Computed values

## TaW10Mo3As [P3m1]
r2SCAN results
shear modulus: 121 GPa
Young's modulus: 318 GPa

## Sr6Cd2As2S5 [R-3m]
r2SCAN results
volume: 27.1 Å³/atom